DFT results

Task: estimate the r²SCAN result for CeZr7O16 (space group I-4m2).
Answer: shear modulus of elasticity 69 GPa and Young's modulus 183 GPa

Task: estimate the r2SCAN+rVV10 result for Sr₂CaP₂ (space group No. 36).
Answer: shear modulus of elasticity 23 GPa and Young's modulus 59 GPa

Q: What does r2SCAN+rVV10 give for InGa3As4 (space group P-43m)?
A: The shear modulus of elasticity is 41 GPa and the Young's modulus is 103 GPa.

Q: What does r2SCAN+rVV10 give for Na₂SbAsSe₄ (space group No. 1)?
A: The shear modulus of elasticity is 11 GPa and the Young's modulus is 27 GPa.

Q: What does r²SCAN give for Ni₃In₂Sn (space group No. 191)?
A: The shear modulus of elasticity is 53 GPa and the Young's modulus is 139 GPa.

Experiment gives CaMg(CO3)2 (R-3) a shear modulus of 45 GPa (dolomite, isotropic polycrystal average) and a Young's modulus of 116.6 GPa (dolomite).
Q: What does r²SCAN give for dolomite (CaMg(CO₃)₂)?
A: The shear modulus of elasticity is 48 GPa and the Young's modulus is 123 GPa.

Q: What does r²SCAN give for BeSiF6 (space group R-3)?
A: The shear modulus of elasticity is 72 GPa and the Young's modulus is 160 GPa.

Q: What does r2SCAN+rVV10 give for Ca4SnTe5 (space group I4/mmm)?
A: The shear modulus of elasticity is 27 GPa and the Young's modulus is 67 GPa.

Task: estimate the r2SCAN+rVV10 result for InGa2P3 (space group I-4m2).
Answer: shear modulus of elasticity 47 GPa and Young's modulus 119 GPa

Task: estimate the r2SCAN+rVV10 result for TaW2ReS8 (space group Pmmn).
Answer: shear modulus of elasticity 41 GPa and Young's modulus 99 GPa

Q: What does r²SCAN give for SrCo₂Ga₃Al₆ (space group No. 191)?
A: The shear modulus of elasticity is 62 GPa and the Young's modulus is 153 GPa.

Q: What does r²SCAN give for Ca₂LuO₂N (space group No. 139)?
A: The shear modulus of elasticity is 102 GPa and the Young's modulus is 245 GPa.

Q: What does r²SCAN give for Ca₃Ta₂Nb₄O₁₂ (space group No. 25)?
A: The shear modulus of elasticity is 90 GPa and the Young's modulus is 229 GPa.

Q: What does r²SCAN give for Ti₃C₂O₂ (space group No. 166)?
A: The shear modulus of elasticity is 67 GPa and the Young's modulus is 164 GPa.

Task: estimate the r²SCAN result for BeB₂O₄ (space group No. 31).
Answer: shear modulus of elasticity 156 GPa and Young's modulus 377 GPa

Task: estimate the r²SCAN result for TiMo7 (space group P4/mmm).
Answer: shear modulus of elasticity 109 GPa and Young's modulus 285 GPa

Q: What does r²SCAN give for Ba₄MnNb₃O₁₂ (space group No. 229)?
A: The shear modulus of elasticity is 86 GPa and the Young's modulus is 218 GPa.

Task: estimate the r2SCAN+rVV10 result for ordered In₀.₂Al₀.₈As (space group No. 82).
Answer: shear modulus of elasticity 41 GPa and Young's modulus 104 GPa

Q: What does r2SCAN+rVV10 give for Ag₇TlSe (space group No. 129)?
A: The shear modulus of elasticity is 15 GPa and the Young's modulus is 42 GPa.

Q: What does r²SCAN give for BaMg2WN4 (space group I-42m)?
A: The shear modulus of elasticity is 52 GPa and the Young's modulus is 134 GPa.

Q: What does r²SCAN give for Nb₄C₃N (space group No. 221)?
A: The shear modulus of elasticity is 202 GPa and the Young's modulus is 500 GPa.

Task: estimate the r²SCAN result for Nb₂VGe₂ (space group No. 127).
Answer: shear modulus of elasticity 105 GPa and Young's modulus 262 GPa

Q: What does r2SCAN+U give for IrMoO₄ (space group No. 65)?
A: The shear modulus of elasticity is 100 GPa and the Young's modulus is 266 GPa.

Task: estimate the r²SCAN result for RuTe₂ (space group No. 162).
Answer: shear modulus of elasticity 74 GPa and Young's modulus 181 GPa

Task: estimate the r²SCAN result for CdSc₂O₄ (space group No. 62).
Answer: shear modulus of elasticity 67 GPa and Young's modulus 179 GPa

Q: What does r²SCAN give for LaPtTaO₆ (space group No. 149)?
A: The shear modulus of elasticity is 47 GPa and the Young's modulus is 128 GPa.

Q: What does r²SCAN give for Gd₂W₄O₁₅ (space group No. 14)?
A: The shear modulus of elasticity is 28 GPa and the Young's modulus is 71 GPa.

Q: What does r²SCAN give for PaTa2B3O12 (space group C2/c)?
A: The shear modulus of elasticity is 132 GPa and the Young's modulus is 339 GPa.

Q: What does r2SCAN+rVV10 give for Li₃MgPt₄Te₄ (space group No. 215)?
A: The shear modulus of elasticity is 32 GPa and the Young's modulus is 85 GPa.

Q: What does r²SCAN give for CuAuSiTe₃ (space group No. 4)?
A: The shear modulus of elasticity is 23 GPa and the Young's modulus is 62 GPa.

Q: What does r²SCAN give for Fe₃Co₃Ni₂ (space group No. 47)?
A: The shear modulus of elasticity is 74 GPa and the Young's modulus is 197 GPa.

As measured, LiBr (NaCl structure, Fm-3m) has a Young's modulus of 37.67 GPa (polycrystal, 298 K, Voigt-Reuss-Hill average of single-crystal constants, from single-crystal elastic constants). As measured, LiBr (rock salt, Fm-3m) has a shear modulus of 15.06 GPa (295 K, Hill average of single-crystal elastic constants, ultrasonic pulse).
Task: estimate the r²SCAN result for wurtzite LiBr (space group P63mc).
Answer: shear modulus of elasticity 7 GPa and Young's modulus 19 GPa